Within r2SCAN+rVV10, a parallel bilayer of H-WTe2 on ZrS2 with its upper layer shifted 7/12 of the cell's long diagonal from AbC CaC stacking (sites lettered from the bottom, anions in capitals, strained to a common lattice, AbC AbA is at 1/3) (remark: not checked against measurements; rough, as the gap is nearly or fully closed) is found to have an energy relative to AbC AbA stacking of 17.28 meV per unit cell, an interlayer spacing between the facing atomic planes of 3.360 Å and an electrostatic potential step (vacuum above minus below) of 445.2 mV.

A C atom (in a molecule with no bond to the surface; bonded to 2 H, N and C; one of 2 alike) of intact adsorbed SiH3(NEt2) on α-cristobalite SiO2(101) surface with 4.9 single silanol groups per nm² (coverage 0.61 per nm²) was studied in PBEsol ΔSCF on r2SCAN+rVV10 geometries (remark: its lab check passed, but had no case like this), where its core-level C 1s binding energy (from the vacuum level of the adsorbate-free surface, calibrated to one measured line) equals 291.13 eV.

Within HSE06 ΔSCF on r2SCAN+rVV10 geometries, a C atom (in C5H7O2; bonded to 3 H and C; one of 2 alike) of reacted acetylacetone (enol) (split into C5H7O2 (on Hf) and H (on O)) on pristine surface of amorphous HfO2 (coverage 0.84 per nm²) (remark: not checked against measurements; one small patch, and a learned potential made the glass; other products may be lower) is found to have a core-level C 1s binding-energy shift (relative to C bonded to 3 H and C in gaseous Hacac, a mean over 2 such atoms) of -0.01 eV.

Within harmonic transition-state theory on rev-vdW-DF2, the reaction SiN(CH2CH(CH3)(O))(CH3)2* → dmap* + Si* on Ni(111) (dmap: 1-dimethylamino-2-propoxide) (remark: this method missed its lab check on barriers) is found to have a log10 of the forward rate constant in s⁻¹ (200 °C) of 10.6, a log10 of the forward rate constant in s⁻¹ (300 °C) of 11.1, a log10 of the forward rate constant in s⁻¹ (400 °C) of 11.4 and a log10 of the backward rate constant in s⁻¹ (300 °C, per site at unit coverages) of 8.1.